First-principles data

crystal; system; theory; remark; Bader charge of Cu (ground state) [e]; Bader charge of Cu (with the core hole, counting its charge) [e]
adsorbate-free Cu(100); "surface Cu atom (bonded to 8 Cu, and to O of the adsorbate; level with the adsorbate-free surface's top heavy atom; one of 6 alike) beside reacted H2O2 (split into 2 × OH (on Cu)), at a coverage of 0.99/nm²"; r²SCAN on r²SCAN+rVV10 geometries; other products may be lower; 0.15; 0.62